DFT results

VNbMn2O7 (Cm); r²SCAN+rVV10 (remark: doubtful: it includes the strain energy of another functional's geometry); energy relative to the composition-weighted average of Mn2V2O7 and Mn2Nb2O7 in their C2/m forms: -0.579 meV/atom